First-principles data

We ran DFT-LDA on N substituting for O (site 4 of 4) in SrPbTi2O6 (Pmm2) (8.33% N) and found that its total spin magnetic moment of the cell is 1 μB and its largest on-site spin moment is 0.241 μB.

We ran DFT (PBEsol) on Al6As3P2Sb (Cm) (remark: doubtful: it includes the strain energy of another functional's geometry) and found that its mixing enthalpy with respect to Cm Al3PAs2 and Cm Al3PSb2 is 12.82 meV per atom.

When a neutral missing Zn atom in MgO2Zn (R-3m) (biaxially strained by -1.6% in the (0001) plane ({111} in cubic notation), cell of 28 atoms) is calculated with LAK (remark: doubtful), the total spin magnetic moment of the cell is 2 μB.

We ran DFT (PBEsol) on the (10-10) surface of Li2HfF6 (P-31m) (8.6 Å film) and found that its ionization potential (IP) is 8.80 eV.

We ran PW91 on AsGaInP (R3m) and found that its formation energy per atom is -0.27 eV per atom.

When Cl at the I position in alpha-titanium nitride iodide (Pmmn) (1 of 8 replaced) is calculated with PBE+D3(BJ), the lattice constant a is 3.470 Å, the b is 3.939 Å, the c-axis length is 8.841 Å, the average bond length at the dopant site (2 nearest neighbors) is 2.488 Å and the lattice volume change on a per-atom basis is -1.378 %.

We ran DFT (PBE) on CrZn2Te3 (Imm2) and found that its atomic volume is 29.9 Å³ per atom.

We ran WC on the NiAs-type PtSn (10-10) surface (P6_3/mmc) (3.6-Å-thick slab) and found that its electronic DOS in a window of about ±0.2 eV centered on the Fermi energy is 0.498 states/eV per atom.

When Hf2S3Se4Sn2Te (P1) is calculated with DFT (PBE), the electron effective mass is 0.61 m_e.

When a neutral N vacancy (site 8 of 8) in GeSi5N8 (Pm) (28-atom cell) is calculated with optB88-vdW (remark: doubtful), the largest on-site spin moment is 0.099 μB.

When the B1 cesium bromide (001) surface (7.2-Å-thick slab) is calculated with HSE06 hybrid DFT, the ionization potential (IP) is 6.39 eV. In the lab, CsBr (Pm-3m) shows an ionisation energy of 7.29 eV (photoelectric threshold).

We ran DFT (PBE) on the (010) surface of HfZrS4 (P21/m) (7.5 Å film) and found that its E_vac − E_CBM is 4.40 eV.